{"compound": "ZrAuHg4", "space_group": "P6/mmm", "method": "DFT (r2SCAN)", "calculated density [g/cm^3]": 14.36, "mean nearest-neighbor separation [Å]": 2.900, "a [Å]": 4.832, "lattice parameter c [Å]": 6.239, "mean bond length between the Hg site and its 3 nearest neighbours [Å]": 2.790}
{"compound": "Lu2Ga", "space_group": "I4/mmm", "method": "SCAN", "mean atomic volume [Å³ per atom]": 23.1}
{"compound": "MgHgCdS3", "space_group": "Imm2", "method": "PET-OMAD-S (machine-learned potential)", "enthalpy of formation [eV/atom]": -0.74}
{"compound": "lithium niobate-type MgTiO3", "method": "DFT (r2SCAN)", "a [Å]": 5.067, "lattice parameter c [Å]": 13.73, "calculated density [g/cm^3]": 3.921, "mean nearest-neighbor separation [Å]": 1.895, "shortest Ti–X distance (X in the first shell) [Å]": 1.858, "longest center-to-vertex distance in the Ti coordination polyhedron [Å]": 1.858, "measured": "a = 5.077, c = 13.716 Å (LiNbO3-type, quenched from 21 GPa and 1600 °C, measured at ambient pressure, powder X-ray diffraction); MgTiO3 (geikielite, ilmenite type, R-3): density 3.896 g/cm³ (299 K, X-ray diffraction)"}